* Ca$_{5}$CdO$_{6}$ in C2/m: r²SCAN shear modulus G 75.0 GPa, modulus of elasticity in tension 186 GPa, Poisson's ratio 0.24, mass per unit volume 4.16 g cm⁻³, bulk modulus (K) 121 GPa, universal elastic anisotropy index 0.00
* BaPtGa$_{2}$ in Cmcm: r²SCAN wavelength of the reflectance dip 460 nm, reflectance at the dip minimum 37 %
* SrCaIr$_{2}$ in Amm2, Mössbauer signal from 193Ir nuclei: r²SCAN average isomer shift relative to Ir metal 2.66 mm/s
* C$_{4}$H$_{7}$NO$_{4}$ (aspartic acid) in C2/c: HSE calculated electronic band gap 6.4 eV